Formula  Space group  Case  Theory  Remark  Result
silanol-terminated SiO₂ (α-cristobalite, (101) face) with 4.9 single ≡Si–OH sites per nm²  -  Si atom (in C4H11O2Si; bonded to 2 O and C, and to O of the surface) of the adsorbed product of the step O-Si(nPr)(OMe)2* + H2O → O-Si(nPr)(OH)(OMe)* + MeOH (earlier: Si(nPr)(OMe)3 binds at O-H and loses OMe as MeOH), surface coverage 0.61 nm⁻²  PBEsol ΔSCF on r²SCAN+rVV10 geometries  not checked against measurements; the product may have lower forms  core-level Si 2p3/2 binding-energy shift (relative to Si bonded to 3 O and C in gaseous Si(nPr)(OMe)3) 0.60 eV
vacant O site with H and F introduced, near the interface of amorphous HfO₂ on amorphous In₂O₃  -  0.6 Å from interface 1 on the amorphous In₂O₃ side  TASK  one site in one model; one charge is only metastable; the glass itself may hold the carrier; its depth differs with its charge; the same calculation in HSE06 missed its lab check  transition level above valence band of amorphous In2O3 (+2/0) 2.22 eV
Si₃Ge (P-4m2) doped with antimony to 2.5×10²⁰ cm⁻³ (0.694% of the silicon sites)  -  ordered alloy, periodic array of neutral dopants, site beside 2 Si and 2 Ge, at the undoped r2SCAN lattice, site symmetry mm2  r2SCAN  not checked against measurements; another form is close in energy, and other methods may prefer it  mean nearest-neighbor distance of Sb 2.588 Å; shortest nearest-neighbor distance of Sb 2.567 Å; longest nearest-neighbor distance of Sb 2.608 Å; displacement of Sb from the lattice site 0.01 Å; mean nearest-neighbor distance of the replaced atom in the undoped host 2.379 Å
Si-substituted anatase TiO₂ (4 Si on Ti sites per 8 formula units)  -  one quasirandom arrangement, vanishing stress tensor, sp. gr. P2221  r²SCAN+rVV10  not checked against measurements  mean bond length of Si 1.793 Å; effective coordination number of Si 5.9; mean bond length of Ti 1.922 Å; effective coordination number of Ti 5.9
an isolated pair of neutral As and La atoms  -  lowest electronic state found, spin-unrestricted  scalar-relativistic r²SCAN  -  net number of unpaired spins (0.7 Å apart) 4; net number of unpaired spins (0.8 Å apart) 2; net number of unpaired spins (0.9 Å apart) 2; net number of unpaired spins (1 Å apart) 2; net number of unpaired spins (1.1 Å apart) 2; net number of unpaired spins (1.2 Å apart) 2
(Al + Ta)-doped rutile TiO₂ (8-f.u. cell, Ti sites substituted with 1 Al and 1 Ta)  -  lowest-energy configuration found, relaxed at zero stress, space group Cm, ideal rutile axes a ≤ b, single domain, clamped, 0 K  LDA  the same calculation in r2SCAN+rVV10 missed its lab check; the cell is polar, so this may be a frozen ferroelectric's response; undoped rutile TiO2 comes out much too soft  lowest principal static permittivity 81.5; middle principal static permittivity 92.2; highest principal static permittivity 143
clean Ge(001)-(2×1) surface  -  reaction C2H4(g) → C2H4* (addition to dangling bonds; one C atom bonds to each site) at neighbouring atoms of two dimers in one row (bare Ge and bare Ge), 2.56 nm² surface cell  transition-state theory on HSE06-D3(BJ)//r²SCAN+rVV10  r2SCAN+rVV10 missed its lab check on barriers  log10 of the rate of crossing the barrier in s⁻¹ (from the gas at 1 Torr, per free site, 300 °C) 3.7; log10 of the rate of crossing the barrier in s⁻¹ (from the gas at 1 Torr, per free site, 400 °C) 3.5; log10 of the rate of crossing the barrier in s⁻¹ (from the gas at 1 Torr, per free site, 500 °C) 3.3; log10 of the rate constant of crossing the barrier in s⁻¹ (from the adsorbed state, 300 °C) 8.6; log10 of the rate constant of crossing the barrier in s⁻¹ (from the adsorbed state, 400 °C) 9.1; log10 of the rate constant of crossing the barrier in s⁻¹ (from the adsorbed state, 500 °C) 9.5
layer of adsorbed CH on Si-terminated ZrSi₂(021) (lattice parameters c < a < b)  -  surface cell area 0.92 nm²  optB88-vdW//rev-vdW-DF2  not checked against measurements; the surface itself rearranges  mean formation energy per adsorbate (8.7 per nm², against CH4(g) and H2(g)) 1.42 eV; mean formation energy per adsorbate (10.9 per nm², against CH4(g) and H2(g)) 1.57 eV
monoclinic ZrO₂  No. 14  Be_Zr, lowest-energy configuration for each charge state  HSE06  not checked against measurements  lowest principal value of the elastic dipole (positive if it expands the crystal) (charge -2, Fermi level at the valence band top) -1.8 eV; middle principal value of the elastic dipole (positive if it expands the crystal) (charge -2, Fermi level at the valence band top) 0.4 eV; highest principal value of the elastic dipole (positive if it expands the crystal) (charge -2, Fermi level at the valence band top) 10.1 eV
zinc blende ZnO with Mg on 50% of the cation sites  -  stress-free, one quasi-random Zn24Mg24O48 cell  LDA  not checked against measurements  lattice constant a 4.501 Å
gas-phase dissociative ionization e⁻ + TiCpCl3 → TiCpCl2 + Cl⁺ + 2 e⁻  -  -  PBE0-D3(BJ)//ωB97X-D3(BJ)  not checked against measurements  thermochemical threshold energy at 0 K 16.52 eV
fluorinated ZnO(10-10) in the wurtzite structure, 11.9×10¹⁴ F/cm²  -  reaction Zn* + 2 F* + C2H6(g) → Zn vacancy + ZnF(C2H5)(g) + HF(g) at a top Zn atom (originally bonded to 4 F and 1 O), 1.34 nm² surface cell  HSE06-D3(BJ)//r²SCAN+rVV10  r2SCAN+rVV10 missed its lab check on which materials etch; the surface is metastable, as it has a lower form  overall reaction energy per atom removed 3.25 eV
HfO₂(-111) (monoclinic, hydroxylated, 2.3 terminal OH nm⁻² + 2.3 bridging OH nm⁻²)  -  O atom (in HMoO3; bonded to Mo, and to Hf of the surface; one of 2 alike) of the adsorbed product of the step O-MoO2Cl* + H2O → O-MoO2(OH)* + HCl (earlier: MoO2Cl2 binds at O-H and loses Cl as HCl), surface coverage 0.76 nm⁻²  HSE06 ΔSCF on r²SCAN+rVV10 geometries  not checked against measurements; the product may have lower forms  core-level O 1s binding-energy shift (relative to O bonded to Mo in gaseous MoO2Cl2) -2.51 eV
gaseous SbCl3(NH3)  -  name: amminetrichloroantimony  ωB97M-V//ωB97X-D3(BJ)  -  Sb 5p share of the extra electron's orbital in the fragmented anion 77 %; Cl 3p share of the extra electron's orbital in the fragmented anion 21 %; root-mean-square radius of the extra electron's orbital in the fragmented anion 2.0 Å
clean Co(0001) single-crystal surface  -  ordered monolayer of the phosphonic acid C11H23O3P (R-PO(OH)2 → RPO3H* + ½ H2, R = undec-10-enyl), surface density 3.81 molecules per nm², 1 in each cell  optB88-vdW on rev-vdW-DF2 geometries  not checked against measurements; uncertain by about 0.2 μB  change in the ferromagnetic slab's spin moment on coating 0.1 μB per molecule
the aqueous cleavage of the Mo-O bond of MoO2(OH)-OMoO2OH (a cluster model of MoO3) by HF  -  3 further explicit waters, etchant at 1 mol/L, a path on which the metal first binds the new group  ωB97M-V/SMD//B3LYP-D4  this method missed its lab check; includes the metal's uptake of water; the metal may hold too few waters; forms with a further bridge, which can be much lower, were left out  Gibbs energy of the reactant complex relative to the separated reactants (25 °C) 24.1 kJ/mol; Gibbs energy of the first transition state relative to the separated reactants (Mo-F forms and H transfer, 25 °C) 31.0 kJ/mol; Gibbs energy of the intermediate relative to the separated reactants (with the bond whole and a new group other than water on the metal, 25 °C) -25.1 kJ/mol; Gibbs energy of the second transition state relative to the separated reactants (Mo-O breaks, 25 °C) 41.9 kJ/mol; Gibbs energy of the product complex relative to the separated reactants (25 °C) 25.4 kJ/mol
reduced-density amorphous InGaZnO₄ (ρ = 5.53 g cm⁻³)  -  Ga atom (bonded to 4 O; 3.71 Å from the defect) at interstitial H (charge +1; as a hydroxyl; nearest metals Zn at 2.6 Å, In at 2.7 Å, In at 2.8 Å, Ga at 3.2 Å and Ga at 3.2 Å)  HSE06 on r²SCAN geometries  such values missed their lab check; a learned potential made the glass; includes a lasting rearrangement of the glass  quadrupole coupling C_Q of ⁷¹Ga 15.5 MHz
α-Al2O3  R-3c  As on O's site, charge +1, atom: As with 1 O at 1.98 Å and 3 Al at 2.21 to 2.27 Å, part of the defect  r2SCAN  -  Bader charge of As (ground state) -0.88 e
pristine (100) surface of TiN  -  reaction HfCl4 → HfCl3* + Cl*, 1.16 nm² supercell  RPBE//r²SCAN+rVV10  r2SCAN+rVV10 missed its lab check on barriers  activation barrier (from the adsorbed state) 1.43 eV; transition-state energy (relative to the separated reactants) 0.07 eV
gas-phase dissociative ionization e⁻ + SbEt → Sb + C2H5⁺ + 2 e⁻  -  -  ωB97M-V//ωB97X-D3(BJ)  not checked against measurements  thermochemical threshold energy at 0 K 9.94 eV
the reaction Si3H8* → SiH3SiHSiH3* + H* on Si-terminated MnP-type RhSi(011) (axes b < a < c)  -  -  harmonic transition-state theory on RPBE//rev-vdW-DF2  an adsorbate has partly split; it probably has a faster way to split  log10 of the backward rate constant in s⁻¹ (300 °C, per site at unit coverages) 0.9
a-SiOCN (11 at.% H, Si₄₀O₄₀N₁₈C₁₀H₁₄ supercell)  -  reaction Si-N + NH3 → Si-NH2 + H-N of one molecule with one Si-N bond, at one 1.77 Å bond picked as typical, with the attacked Si bonded to 1 O, 2 N and 1 C, and the leaving N to 3 Si at angles of 107° and 122° to the bond, with the molecule beside it, before it reacts  r²SCAN+rVV10  the glass is a bond-switching model; other bonds change too  distance from the attacked Si to the leaving N 1.77 Å; distance from the attacked Si to the molecule's N 3.22 Å; distance from the molecule's N to the transferred H 1.04 Å; distance from the leaving N to the transferred H 1.63 Å
α-GeTe  -  Si_Ge  r²SCAN+rVV10  -  Bader charge of the Si atom (defect charge 0) 0.42 e
gas-phase electron-impact dissociative ionization SiFI₃ + e⁻ → F⁺ + SiI₃ + 2e⁻  -  -  B2GP-PLYP-D3(BJ)//ωB97X-D3(BJ)  not checked against measurements  thermochemical threshold energy at 0 K 23.41 eV